First-principles data

| crystal | symmetry | system | theory | result | measured |
|---|---|---|---|---|---|
| cubic BTO | - | (001) biaxial strain, ε = +1% | PBE | density 5.883 g/cm^3; ⟨dNN⟩ 2.180 Å; distance from barium to the closest atom in its first coordination shell 2.847 Å; maximum distance from Ba to its first-shell neighbors 2.871 Å; perpendicular strain ε⊥ along the (001) normal -0.709 % | unstrained BaTiO3 (cubic, Pm-3m): density = 6.017 g/cm³ (above 393 K) |
| CSi9 | I-4, No. 82 | - | PBE | density 2.457 g/cm^3; ⟨dNN⟩ 2.144 Å; cell length a 8.258 Å; unit-cell edge length c 5.250 Å; average distance from the C site to its 4 nearest neighbors 1.948 Å | - |
| NbWO5 | Amm2 | - | PBEsol | density 6.287 g/cm^3; ⟨dNN⟩ 1.914 Å; cell length a 3.825 Å; b-axis lattice constant 3.806 Å; unit-cell edge length c 12.95 Å; average distance from the Nb site to its 5 nearest neighbors 1.943 Å | - |
| Ca3CS | Pm-3m, No. 221 | - | PBEsol | density 2.392 g/cm^3; ⟨dNN⟩ 2.626 Å; cell length a 4.850 Å; average distance from the S site to its 12 nearest neighbors 3.429 Å | - |